First-principles data

At the r2SCAN with spin–orbit coupling level, triclinic BaCeAg2Cl8 (P-1, No. 2) shows an E_g (r2SCAN+SOC) of 0.31 eV.

According to r2SCAN with spin–orbit coupling, trigonal KSrLaCl6 (P-31c, No. 163) has an E_g (r2SCAN+SOC) of 5.11 eV.

At the r2SCAN with spin–orbit coupling level, triclinic C12H13NO4 (P-1, No. 2) shows an E_g (r2SCAN+SOC) of 2.43 eV.

At the r2SCAN with spin–orbit coupling level, trigonal Mg2Al2Se5 (P-3m1, No. 164) shows an E_g (r2SCAN+SOC) of 1.72 eV.

According to r2SCAN with spin–orbit coupling, Ga2GeTe4 (I-4) has an E_g (r2SCAN+SOC) of 0.30 eV.

According to r2SCAN with spin–orbit coupling, BaMg2S3 (Immm) has an E_g (r2SCAN+SOC) of 2.40 eV.

According to r2SCAN with spin–orbit coupling, monoclinic Li3Tl2I5 (C2/m, No. 12) has an E_g (r2SCAN+SOC) of 2.87 eV.

According to r2SCAN with spin–orbit coupling, orthorhombic La2HfO5 (Pnma, No. 62) has an E_g (r2SCAN+SOC) of 4.36 eV.

According to r2SCAN with spin–orbit coupling, Tl2Ba(SeO3)2 (R-3m) has an E_g (r2SCAN+SOC) of 3.76 eV.

According to r2SCAN with spin–orbit coupling, C19H16N2 (P-1) has an E_g (r2SCAN+SOC) of 2.45 eV.

At the r2SCAN with spin–orbit coupling level, monoclinic AuIrS2 (P2/c, No. 13) shows an E_g (r2SCAN+SOC) of 0.67 eV.

According to r2SCAN with spin–orbit coupling, monoclinic CuAlSeS (Cc, No. 9) has an E_g (r2SCAN+SOC) of 1.87 eV.

According to r2SCAN with spin–orbit coupling, Cu2ZnSiSe4 (I-42m) has an E_g (r2SCAN+SOC) of 0.76 eV. In the lab, Cu2ZnSiSe4 (wurtz-stannite, Pmn21) shows a band gap of 2.2 eV (indirect, E parallel to c, extrapolated to 0 K).

According to r2SCAN with spin–orbit coupling, Ca2InS4 (P-1) has an E_g (r2SCAN+SOC) of 2.13 eV.

At the r2SCAN with spin–orbit coupling level, triclinic BiInTa2O8 (P-1, No. 2) shows an E_g (r2SCAN+SOC) of 3.48 eV.

At the r2SCAN with spin–orbit coupling level, monoclinic Tl2LaYSe4 (P2/m, No. 10) shows an E_g (r2SCAN+SOC) of 1.55 eV.

At the r2SCAN with spin–orbit coupling level, tetragonal Na2LiCuO2 (P4_2/mnm, No. 136) shows an E_g (r2SCAN+SOC) of 2.46 eV.

At the r2SCAN with spin–orbit coupling level, monoclinic BiSiF7 (P2_1, No. 4) shows an E_g (r2SCAN+SOC) of 5.03 eV.

According to r2SCAN with spin–orbit coupling, monoclinic Cs2US2Cl4 (C2/m, No. 12) has an E_g (r2SCAN+SOC) of 1.11 eV.

At the r2SCAN with spin–orbit coupling level, tetragonal Ba3In2O5F2 (I4/mmm, No. 139) shows an E_g (r2SCAN+SOC) of 2.43 eV.

According to r2SCAN with spin–orbit coupling, orthorhombic BaZn2Sb2 (Pnma, No. 62) has an E_g (r2SCAN+SOC) of 0.00 eV.

At the r2SCAN with spin–orbit coupling level, Sr2CuNSe (P4/mmm) shows an E_g (r2SCAN+SOC) of 0.12 eV.

According to r2SCAN with spin–orbit coupling, trigonal RbMgScBr6 (P-31c, No. 163) has an E_g (r2SCAN+SOC) of 3.60 eV.

At the r2SCAN with spin–orbit coupling level, BiGaS3 (Ama2) shows an E_g (r2SCAN+SOC) of 1.58 eV.

At the r2SCAN with spin–orbit coupling level, triclinic C6H11BrN2O (P-1, No. 2) shows an E_g (r2SCAN+SOC) of 3.08 eV.

At the r2SCAN with spin–orbit coupling level, tetragonal BaPbTeSe (P4/mmm, No. 123) shows an E_g (r2SCAN+SOC) of 0.27 eV.

According to r2SCAN with spin–orbit coupling, ThP2O6F2 (P-3m1) has an E_g (r2SCAN+SOC) of 5.68 eV.

At the r2SCAN with spin–orbit coupling level, RbCaCuH4 (P21/m) shows an E_g (r2SCAN+SOC) of 2.86 eV.

At the r2SCAN with spin–orbit coupling level, monoclinic HgUO2(TeO3)2 (C2/m, No. 12) shows an E_g (r2SCAN+SOC) of 2.15 eV.

At the r2SCAN with spin–orbit coupling level, trigonal Cs3H2Br (P-3m1, No. 164) shows an E_g (r2SCAN+SOC) of 3.09 eV.

According to r2SCAN with spin–orbit coupling, monoclinic C10H22Cl4N2Pd (P2_1/c, No. 14) has an E_g (r2SCAN+SOC) of 2.10 eV.

According to r2SCAN with spin–orbit coupling, rhombohedral Li3LaSe3 (R-3, No. 148) has an E_g (r2SCAN+SOC) of 2.93 eV.